First-principles data

the asymmetric 12.7° tilt grain boundary about [110], (-6 6 7)/(-7 7 5) in CsCl-type NiAl; DFT-r2SCAN (remark: not checked against measurements); grain boundary energy: 1.15 J/m²
Mo(N(CH₃)₂)4 on an Mo(321) slab with 10.8 H per nm² preadsorbed, 1.67 nm² cell; rev-vdW-DF2 (remark: this method missed its lab check on clean surfaces); adsorption energy (negative if bound): -2.92 eV
the aqueous cleavage of the Si-O bond of Si(OSiH3)(OH)2-OH (a cluster model of SiO2) by H3PO4 with H3O⁺, 3 further explicit waters, etchant at 1 mol/L, its parts already together, associative path; r²SCAN-D4/SMD//B3LYP-D4 (remark: this method missed its lab check); Gibbs energy barrier at 25 °C (largest rise from the reactants or any minimum reached first): 66.7 kJ/mol; log10 of the Eyring rate per bond in s⁻¹ (25 °C, 1 mol/L of preassociated etchant): 1.1
RuO₂ in P4₂/mnm, No. 136, Ar diffusing interstitially, at the highest saddle for diffusion in three dimensions, Ar next to 4 Ru and 6 O, host O displaced off the lattice sites; DFT-r2SCAN (remark: run without spin, though r2SCAN would give the crystal moments); vibrational energy ħω of Ar in the fixed host (lower of two modes across the path): 33 meV; vibrational energy ħω of Ar in the fixed host (higher of two modes across the path): 51 meV
Si₃N₄, PKA on the Si sublattice, β-Si3N4 structure, bonded to 4 N, 182-atom cell at 0 K, kicked along [-0.54 0.06 0.49 -1], 34° from pointing at a bonded neighbour, on a line that passes 0.3 Å from the Si atom 3.0 Å ahead, one trajectory after a recoil of 97.2 eV; RPBE on r²SCAN geometries (remark: not checked against measurements); potential energy over the perfect crystal's (at the trajectory's highest frame): 68.22 eV
4H-SiC in P63mc, P on Si's site next to a vacancy of Si, on the hexagonal site of Si and the quasi-cubic site of Si, net spin 3 μB at charge 0 and 2 μB at charge -1, in a metastable form at charge -1; r²SCAN + one-dimensional multiphonon theory with HSE06 coupling (remark: the spin is unsure; other routes probably dominate; such values missed their lab check badly, and real capture can be far faster); direct multiphonon capture cross-section at 300 K (electron capture at charge 0): 7.2e-20 cm²; direct multiphonon capture cross-section at 300 K (hole capture at charge -1): 4e-20 cm²
zinc-blende InAs in F-43m, V on In's site, neutral, 2 unpaired electrons; HSE06 (partly with r²SCAN force constants) + T-matrix and Boltzmann transport (remark: the same calculation in r2SCAN missed its lab check; leaves out scattering by the defect's spin or reorientation); lattice thermal conductivity at 300 K (1e17 defects/cm³): 27.2 W/(m K); lattice thermal conductivity at 300 K (1e18 defects/cm³): 27.1 W/(m K); lattice thermal conductivity at 300 K (1e19 defects/cm³): 26.1 W/(m K); lattice thermal conductivity at 300 K (1e20 defects/cm³): 20.2 W/(m K); lattice thermal conductivity at 300 K (1e21 defects/cm³): 9.65 W/(m K)
alpha-Al2O3 in R-3c, Ca on Al's site next to interstitial H, charge +1, spin 1/2, about C1 symmetry, nucleus: Ca with 7 O at 2.08 to 2.89 Å and 1 H at 2.15 Å, part of the defect, 3.99 Å from the atom with the most spin; DFT-HSE06; quadrupole coupling eQVzz/h of ⁴³Ca: -5.67 MHz; field-gradient asymmetry η: 0.11; net spin on the atom (in its Voronoi cell): 0.016 electrons; net s spin on the atom (in its PAW sphere): 0.004 electrons; net p spin on the atom (in its PAW sphere): 0.005 electrons; net d spin on the atom (in its PAW sphere): 0.011 electrons
polar o-HfO₂ co-doped on the cation sublattice with Mg (6.25%) and Mo (6.25%), stress-free, one quasi-random Hf28Mg2Mo2O64 cell, lowest unconstrained path found for polarization reversal in 32 formula units; HSE06 on r²SCAN+rVV10 geometries (remark: the saddle is unconfirmed); calculated band gap (at the transition state): 3.5 eV
ZrB₂ in P6/mmm, No. 191, Sn_{Zr}, rich limits set by the pure elements or spontaneous vacancies, ignoring other compounds; DFT-r2SCAN (remark: not checked against measurements; may not be converged with the cell's size); solution energy (Zr-rich, Sn from bulk Sn): 6.68 eV; solution energy (B-rich, Sn from bulk Sn): 3.48 eV
polar orthorhombic HfO₂ in Pca2₁, No. 29, C_{O}, on the O site with 4 Hf neighbours at a mean 2.18 Å, net spin 1 μB at charge +5 and 0 μB at charge +4; DD-r²SCAN (remark: it has rearranged away from the named sites; one charge is never the lowest (negative U); an unsure charge correction; a lower structure may be missing; such values missed their lab check); relaxation energy (charge +5, from the geometry of charge +4): 1.64 eV; Huang Rhys factor (charge +5, from the geometry of charge +4): 36; effective phonon energy (charge +5, along the +5/+4 configuration coordinate): 41 meV; relaxation energy (charge +4, from the geometry of charge +5): 1.73 eV; Huang Rhys factor (charge +4, from the geometry of charge +5): 35; effective phonon energy (charge +4, along the +5/+4 configuration coordinate): 45 meV
ZnO in the flat-layer P6_3/mmc-type hexagonal structure (planarity imposed), with Li on 8.33% and Y on 8.33% of cation sites, stress-free, one quasi-random Zn40Li4Y4O48 cell; DFT (LDA) (remark: not checked against measurements); lattice constant a: 3.406 Å; lattice constant c: 4.472 Å
diffusion of subsurface N toward the Al/Rh-terminated RhAl(110) surface, 1.3 N atoms/nm², from its most stable site 2.15 to 4.3 Å deep to that up to 2.15 Å deep; BEEF-vdW on rescaled rev-vdW-DF2 geometries (remark: not checked against measurements; not the effective barrier, as the route passes a lower minimum that would trap the atom); energy of the saddle point relative to the starting site (without zero-point energy): 0.31 eV
wurtzite AlN in P6₃mc, No. 186, Pt_{Al}, charge +1, spin 1, about C3v symmetry, nucleus: Al with 4 N at 1.87 to 1.89 Å, 3.18 Å from the atom with the most spin, mean of 6 alike; DD-PBE0 on HSE06 geometries; quadrupole coupling eQVzz/h of ²⁷Al: -2.62 MHz; net spin on the atom (in its Voronoi cell): 0.013 electrons
amorphous In-Ga-Zn oxide (In:Ga:Zn = 4:2:3), H atom (neighbours Zn at 1.58 Å (which has 3 O), Ga at 1.79 Å (4 O); nearest O at 2.39 and 2.56 Å) at an O vacancy with one H 3.1 Å away (charge 0; as H on metal; the missing O was bonded to 1 In, 1 Ga and 2 Zn; the metals nearest to the vacant site are Zn at 1.9 Å, In at 2.2 Å, In at 2.4 Å, Ga at 2.7 Å and Ga at 3.4 Å); HSE06 on r²SCAN geometries (remark: not checked against measurements; a learned potential made the glass; it may ionize in a larger cell; this form is never the stable one in HSE06); isotropic ¹H hyperfine coupling: 17.2 MHz; principal ¹H hyperfine value (smallest in size): 15.7 MHz; principal ¹H hyperfine value (middle in size): 15.9 MHz; principal ¹H hyperfine value (largest in size): 20.0 MHz
gaseous N2O, name: nitrous oxide; G0W0@ωB97X-D3(BJ)//ωB97X-D3(BJ); binding energy of occupied level 1 (counted from the highest, with levels of like energy grouped): 12.9 eV; binding energy of occupied level 2 (counted from the highest, with levels of like energy grouped): 16.7 eV; binding energy of occupied level 3 (counted from the highest, with levels of like energy grouped): 19.2 eV
SiH₂I₂* → SiH₂I* + I* on Ru/Si-terminated CsCl-type RuSi(110) with 7.2 Cl/nm² preadsorbed, 0.97 nm² cell; r²SCAN+rVV10//rev-vdW-DF2 (remark: the same calculation in rev-vdW-DF2 missed its lab check on clean surfaces' barriers; the layer rearranges into a higher form than its reference, and a lower one may exist; an adsorbed state may be short-lived; the surface itself rearranges; only an estimate, as no saddle converged); activation barrier from the adsorbed reactant: 0.48 eV
CuAl₂ in I4/mcm, No. 140, interstitial N paired with Ti substituting for Al, θ phase structure, 96-site supercell; DFT-r2SCAN (remark: not checked against measurements; only an order of magnitude, with no vibrational entropy); log10 of the equilibrium pairing constant (the pairs' concentration over the product of the lone atoms', all per host atom, in dilute solution at 100 °C): 2.1; log10 of the equilibrium pairing constant (the pairs' concentration over the product of the lone atoms', all per host atom, in dilute solution at 400 °C): 1.7
bare Rh(111), ordered monolayer of the thiol C10H5F17S (R-SH → RS* + ½ H2, R = 1H,1H,2H,2H-perfluorodecyl), 2.68 molecules per nm², 1 per cell; rev-vdW-DF2 (remark: not checked against measurements); reaction energy per molecule (from the uncoated surface and the gas, negative if favourable): -2.65 eV; reaction energy per area (from the uncoated surface and the gas, negative if favourable): -7.1 eV/nm²; work function of the uncoated surface: 5.45 eV
B1 MgO, B_{Mg}–F_{O} pair, charge +1, spin 1/2, about Cs symmetry, nucleus: O with 1 B at 1.51 Å and 5 Mg at 2.09 to 2.46 Å, 1.51 Å from the atom with the most spin; DFT-HSE06; isotropic ¹⁷O hyperfine coupling a: -47.7 MHz; axial ¹⁷O hyperfine coupling b (A∥ = a + 2b): -5.36 MHz; quadrupole coupling eQVzz/h of ¹⁷O: -4.34 MHz; field-gradient asymmetry η: 0.09; net spin on the atom (in its Voronoi cell): 0.036 electrons; net s spin on the atom (in its PAW sphere): 0.005 electrons
orthorhombic HfO2(100) on amorphous SiO2, Si atom (bonded to 4 O at 1.60 to 1.67 Å; 2.3 Å from the defect's centre; 1.7 Å into the amorphous SiO2 from the interface) at interstitial H (charge +1; 1.4 Å into the amorphous SiO2 from the interface) in a stack; r²SCAN ΔSCF on HSE06 geometries (remark: atoms' shifts narrowly missed their lab check; one small model of the interface; the frozen core made Si's shifts 12% too large in test molecules); core-level Si 2p binding-energy shift (relative to the same atom without the defect): 1.28 eV
Hf in P6₃/mmc, No. 194, Y solute; DFT-r2SCAN (remark: this method missed its lab check on differences between solutes); equilibrium activation energy of diffusion by vacancies, from its most stable site: 3.41 eV
oxidative addition reaction Ir(CH₂CHCH₂)(CO)₃ + SiH₂Cl₂ → IrH(CH₂CHCH₂)(SiHCl₂)(CO)₃ in the gas phase; PBE0-D3(BJ)//ωB97X-D3(BJ) (remark: the same calculation in ωB97M-V missed its lab check on transition metals' reaction enthalpies); reaction enthalpy at 298 K: -58.1 kJ/mol
reaction Cu(iPr-amd)* + H* → Cu* + HiPr-amd* on Al/Cu-terminated η2-CuAl(001) (axes b < c < a), HiPr-amd: N,N'-diisopropylacetamidine, iPr-amd: N,N'-diisopropylacetamidinate; optB88-vdW//rev-vdW-DF2 (remark: this method puts whole depositions too far uphill); reaction energy (each species adsorbed separately): 0.17 eV